Simulation summary

At the r2SCAN+rVV10 level, CF3COOH adsorbed on clean Ru(0001) surface (in-plane cell area 1.01 nm²) shows a shortest adsorbate–surface C–Ru distance (C of the adsorbate, Ru of the surface) of 2.12 Å, a shortest adsorbate–surface O–Ru distance (O of the adsorbate, Ru of the surface) of 2.05 Å, a largest C-O bond stretch on adsorption of 13 % and a Q_Bader(adsorbate) of -0.82 e.